crystal & case & method & remark & log10 of the relative uptake rate on Ru(0001) versus HfO2 at 150 °C & log10 of the relative uptake rate on Ru(0001) versus HfO2 at 250 °C & log10 of the relative uptake rate on Ru(0001) versus HfO2 at 350 °C \\
\hline
clean (0001) surface of ruthenium in comparison with amorphous HfO2 bearing 6.7 OH per square nanometer & initial uptake of bis(ethylcyclopentadienyl)ruthenium after the inhibitor 3-hexyne (100 Pa; a layer with a one-molecule gap in each cell wherever it stays), precursor at 10 Pa & transition-state theory on rev-vdW-DF2//r2SCAN+rVV10 (no better than guessing on published processes) & this method missed its lab check on sticking probabilities; first steps on ideal surfaces, not a film's selectivity; one patch of a glass that a learned potential made; this approach missed its lab check on selectivity; uptake on Ru(0001) is rough & 9.7 & 7.4 & 6.2 \\